Within r2SCAN+D3(BJ), a 2D form of SiTe3Y [P-31m] (2-layer slab) is found to have an average electron effective mass of 0.35 mₑ.
the (100) AsBaFHg surface [P4/nmm] (8.9 Å thin film) was studied in DFT (r2SCAN), where its E_vac − E_CBM equals 2.69 eV.
Within DFT (PBEsol), Al2Ga2N3P [Cmm2] is found to have a volume per atom of 13.0 A^3/atom.
Within rev-vdW-DF2, FeCoPI [Pmm2] is found to have a density of states within about 0.2 eV of the Fermi energy of 0.588 states/eV per atom and a mean carrier speed at the Fermi energy of 2.870 10⁵ m/s.
Within DFT (r2SCAN), neutral H at an interstitial site (H(i)) in Ir9Ta2Zr [P4/mmm] (calculated in a cell of 24 atoms) is found to have a density of states within about 0.4 eV of the Fermi energy of 0.371 states/eV per atom.
Within DFT (LDA), a neutral As interstitial in SrAs [Immm] (32-atom cell, Sr-rich) (remark: doubtful: it includes the strain energy of another functional's geometry) is found to have an E_form of 1.80 eV.
the (110) Cl5Cs4Tl surface [I4] (22.7 Å thin film) was studied in MACE-MPA-0 (machine-learned potential), where its surface energy equals 0.21 J m⁻².
Within hybrid DFT (HSE06), the (100) BiTe3Y4 surface [I4/mmm] (9.2 Å thin film) is found to have an E_vac − E_F of 2.88 eV.
Within hybrid DFT (HSE06), Bi at the Sb position (BiSb) (3-fold site) in BaSb3 [C2/m] (site fraction 1/24) is found to have a ΔE_sub of 0.15 eV.
the (010) Bi2O2S3Sr2 surface [C2/m] (4.0 Å thin film) was studied in MACE-MPA-0 (machine-learned potential), where its surface energy equals 0.40 J m⁻².
Within rMS-RPBEl, a neutral Pd vacancy (VPd) (site 3 of 5) in MnNbPd14 [P4/mmm] (32-atom cell, chemical potentials of the pure elements) (remark: doubtful: it includes the strain energy of another functional's geometry) is found to have an E_form of 1.74 eV.
Ga at the Sc position (GaSc) in O12Sc6Te [R-3] (site fraction 1/12) was studied in r2SCAN+rVV10 (remark: doubtful: the cell isn't fully relaxed), where its calculated largest gap near E_F equals 4.168 eV and its calculated energy of the lowest unoccupied state relative to the highest occupied state equals 4.168 eV.
CoGdPbSi2 [Fmm2] was studied in PBEsol+DMFT, where its max. long-lived d moment (PM state) equals 0.053 μB, its largest instantaneous d-shell magnetic moment equals 1.319 μB and its quasiparticle mass enhancement factor m*/m_b equals 1.089.
the (11-20) ordered Mg0.25Cd0.75S0.25Te0.75 surface [P3m1] (4.5 Å thin film) was studied in DFT (r2SCAN), where its E_vac − E_VBM equals 5.93 eV.
Within MACE-MPA-0 (machine-learned potential), S substituting for As in Ba2Ca2As2O [I4/mmm] (1 in 10) is found to have a ΔE_sub of -0.92 eV.
Within DFT (PBEsol), B3CCo4Er4 [Fmmm] is found to have a density of states within about 0.4 eV of the Fermi energy of 1.965 states/eV per atom, a spin polarisation near the Fermi level of -65.82 % and a largest single-site spin moment (m_max) of 2.663 μB.